Computed values

formula & symmetry & case & theory & remark & result \\
\hline
NaHgSb & F$\bar{4}$3m & - & r2SCAN+rVV10 & - & density 7.23 g/cm3; E$_{compound}$ − E$_{competing}$ phases 26 meV/atom; cohesive energy of the solid 1.87 eV per atom; DOS at E$_F$ 0.05 per eV per atom \\
Na$_2$MgMn$_2$P$_2$F$_2$ & Cmce & (100) surface & DFT (r2SCAN) & may be polar & surface energy σ 0.93 J m⁻² \\
Ca$_3$HfO$_5$ & P$\bar{1}$ & - & DFT (r2SCAN) & - & magnetization M 0.00 μB/atom \\
InTi$_2$RuO$_5$ & C2/m & - & r2SCAN+U & - & calculated minimum direct energy gap 0.80 eV \\
Ti$_4$Cd$_3$B$_6$ & P$\bar{6}$m2 & - & DFT (r2SCAN) & - & formation energy from the elements -0.79 eV per atom \\
TiTaMn2 & Fm-3m & double counting: fixed, bands: r2scan, kelvin: 600 & r2SCAN+DMFT at 600 K with a fixed double counting & - & minimum of the magnetic-ion character at the VBM and at the CBM (DMFT, 0 if gapless or if the gap is set by a wide band) 0.00 % \\
CsNiO$_2$ & I$\bar{4}$2d & - & r2SCAN+U & - & largest local moment 1.79 μB; saturation magnetic polarisation J$_s$ 0.00 T; energy advantage of parallel spin alignment over the best alternative arrangement -279 meV per magnetic atom \\
MgZn3S4 & C2 & - & DFT-PBEsol & - & modulus of elasticity in shear 42 GPa; Young's modulus 108 GPa \\